Computed values

We ran DFT-LDA on cubic ScHfMo4 (space group F-43m, no. 216) (at 2.5 gigapascals) and found that its N(E) within ~0.2 eV of E_F is 0.712 states/eV per atom.